monoclinic Sb2S3 (space group C2/m), (1 0 0) surface plane, terminated by S over Sb and 2 S by r2SCAN+rVV10 → half the trace of the surface stress tensor (tensile positive) 0.3 N/m